Simulation summary

Calculations on a neutral vacant antimony site (Va(Sb)) (site 1 of 2) in CdSb2TiS6 (R3, no. 146) (periodic cell with 30 atoms) with GGA-PBEsol yield an average outward breathing displacement of the defect's nearest neighbours of -0.043 Å and a maximum change in position of a host atom of 0.725 Å.
Calculations on a neutral Ta vacancy in TaMoN2 (P63/mmc) (32-atom cell) with r2SCAN meta-GGA yield an average outward breathing displacement of the defect's nearest neighbours of 0.053 Å and a maximum change in position of a host atom of 0.203 Å.